| Compound | Symmetry | Method | Result |
|---|---|---|---|
| orthorhombic ScHf2Zr7 | Immm, no. 71 | DFT-r2SCAN | average volume of scandium atoms by Bader partitioning 13.9 Å^3; average volume of hafnium atoms by Bader partitioning 27.6 Å^3; average volume of zirconium atoms by Bader partitioning 23.2 Å^3 |
| monoclinic BaCuCrF7 | Cc, no. 9 | r2SCAN+U | average volume of barium atoms by Bader partitioning 23.2 Å^3; average volume of copper atoms by Bader partitioning 9.0 Å^3; average volume of chromium atoms by Bader partitioning 7.4 Å^3; average volume of fluorine atoms by Bader partitioning 12.9 Å^3 |
| tetragonal Ti2FeAu | P4/mmm, no. 123 | DFT-r2SCAN | average volume of titanium atoms by Bader partitioning 10.5 Å^3; average volume of iron atoms by Bader partitioning 17.1 Å^3; average volume of gold atoms by Bader partitioning 23.1 Å^3 |
| LaTiIr2Al | I-4m2 | DFT-r2SCAN | average volume of lanthanum atoms by Bader partitioning 20.7 Å^3; average volume of titanium atoms by Bader partitioning 10.5 Å^3; average volume of iridium atoms by Bader partitioning 29.3 Å^3; average volume of aluminum atoms by Bader partitioning 7.0 Å^3 |
| monoclinic AgZnGa | C2/m, no. 12 | DFT-r2SCAN | average volume of silver atoms by Bader partitioning 18.6 Å^3; average volume of zinc atoms by Bader partitioning 14.7 Å^3; average volume of gallium atoms by Bader partitioning 18.2 Å^3 |
| V3FeCo4 | Amm2 | DFT-r2SCAN | average volume of vanadium atoms by Bader partitioning 9.6 Å^3; average volume of iron atoms by Bader partitioning 13.0 Å^3; average volume of cobalt atoms by Bader partitioning 12.8 Å^3 |
| monoclinic K3Pa2NpN6 | C2/m, no. 12 | DFT-r2SCAN | average volume of potassium atoms by Bader partitioning 20.0 Å^3; average volume of protactinium atoms by Bader partitioning 17.7 Å^3; average volume of neptunium atoms by Bader partitioning 17.0 Å^3; average volume of nitrogen atoms by Bader partitioning 16.6 Å^3 |
| tetragonal CaMn2As2 | I4/mmm, no. 139 | DFT-r2SCAN | average volume of calcium atoms by Bader partitioning 15.2 Å^3; average volume of manganese atoms by Bader partitioning 13.6 Å^3; average volume of arsenic atoms by Bader partitioning 30.0 Å^3 |
| monoclinic Ru2Zn6Ga | C2/m, no. 12 | DFT-r2SCAN | average volume of ruthenium atoms by Bader partitioning 17.4 Å^3; average volume of zinc atoms by Bader partitioning 12.8 Å^3; average volume of gallium atoms by Bader partitioning 12.2 Å^3 |
| monoclinic BaEuI4 | C2/c, no. 15 | r2SCAN+rVV10 | average volume of barium atoms by Bader partitioning 29.0 Å^3; average volume of europium atoms by Bader partitioning 22.9 Å^3; average volume of iodine atoms by Bader partitioning 53.4 Å^3 |
| Sc6Sn2ON | Fm-3m | DFT-r2SCAN | average volume of scandium atoms by Bader partitioning 12.0 Å^3; average volume of tin atoms by Bader partitioning 38.1 Å^3; average volume of oxygen atoms by Bader partitioning 12.5 Å^3; average volume of nitrogen atoms by Bader partitioning 14.4 Å^3 |
| monoclinic RbCr5Te8 | C2/m, no. 12 | r2SCAN+rVV10 | average volume of rubidium atoms by Bader partitioning 29.8 Å^3; average volume of chromium atoms by Bader partitioning 12.3 Å^3; average volume of tellurium atoms by Bader partitioning 36.1 Å^3 |